Simulation summary

Crystal & Space group & Case & Functional & Remark & Result \\
\hline
Na2HgSe2 & I4/mmm & (100) surface, 10.6 Å film & GGA-PBEsol & - & surface energy 0.4 J/m2 \\
La2PtSe & P63/mmc & neutral Pt-on-Se antisite, 32-atom cell & HSE & - & density of states within about 0.4 eV of the Fermi level 0.511 states/eV per atom \\
Ca2B2SiO7 & P-421m & (100) surface, 3.5 Å film & HSEsol & - & electron affinity 1.4 eV \\
As2CrMo & Pmc2_1 & (110)-oriented surface, 11.6 Å thick layer & r²SCAN & doubtful & work function 5.0 eV \\
In2AlBAs4 & Amm2 & Ga substituting for B, 1 in 4 & HSEsol & - & calculated widest gap near the Fermi level 0.387 eV; calculated gap between filled and empty levels 0.387 eV \\
Cu2I6Rh & R-3 & - & r2SCAN+D3(BJ) & - & volume 29 Å³/atom \\
CaLa2CoBi & P2/m & Ce substituting for La, 1 in 12 & GGA-PBEsol & - & substitution energy -0.1 eV \\
Ag8GaZn2 & C2/m & (110)-oriented surface, 7.8 Å thick layer & r²SCAN & - & density of states within about 0.2 eV of the Fermi level 0.276 states/eV per atom \\